Simulation summary

crystal, space group, case, theory, remark, highest-frequency Γ mode without LO–TO splitting [cm^-1]
titanium disulphide (TiS2), No. 12, -, GGA-PBEsol, without LO-TO splitting, 412
WRu3Si4, No. 146, +2.25% [11-20]/[1-100] shear strain, GGA-PBEsol, without LO-TO splitting, 443
Sr2ScTaO6, No. 148, -, r²SCAN, without LO-TO splitting, 840
Rh3AsP, No. 24, -, PET-OMat-S (machine-learned potential), without LO-TO splitting, 372
TaNi2, No. 65, at the lattice parameters of TaRh2, PET-OMat-S (machine-learned potential), without LO-TO splitting, 145
In2AlNP2, No. 119, -, PET-OMAD-S (machine-learned potential), without LO-TO splitting, 466
ScZn2SbO6, R3, -, r²SCAN, without LO-TO splitting, 720
Ba2LuO3Br, No. 129, -, r2SCAN+D3(BJ), without LO-TO splitting, 591
beta-plumbous oxide, No. 57, +0.5% (100) biaxial strain, rVV10, without LO-TO splitting, 392
Rb2LiYCl6, Fm-3m, -, GGA-PBEsol, without LO-TO splitting, 295
LiCd2AlS4, No. 121, -, PET-OMat-S+D3(BJ) (machine-learned potential), without LO-TO splitting, 435
In2AlGaB2As6, No. 1, -, GGA-PBEsol, without LO-TO splitting, 613
HfAlC2, No. 123, -, r²SCAN, without LO-TO splitting, 664
Ba2IrCu, R3m, at 1 GPa, PET-OMAD-S (machine-learned potential), without LO-TO splitting, 205
Na2MgC2O6, No. 166, -, MACE-MPA-0 (machine-learned potential), without LO-TO splitting, 1408
KNaBa2Br6, R3, -, GGA-PBEsol, without LO-TO splitting, 135
AlGa2Ge, No. 123, -, PET-OMAD-S (machine-learned potential), without LO-TO splitting, 204
aluminum orthoniobate (AlNbO4), No. 18, -, r²SCAN, without LO-TO splitting, 837
In4GaAsSb4, No. 160, under 4.5 GPa, PET-OMat-S (machine-learned potential), without LO-TO splitting, 221
Be2Hg2STe3, No. 25, -, HSE, without LO-TO splitting, 495
ZnGa2SiN4, No. 121, -, r²SCAN, without LO-TO splitting, 813
Rb2AuI, No. 63, -, r²SCAN, without LO-TO splitting, 100
LiTiRhGe, No. 216, -, GGA-PBEsol, without LO-TO splitting, 440
B2 NiMn, -, under uniaxial strain of +3% in the [111] direction, DFT-LDA, without LO-TO splitting, 265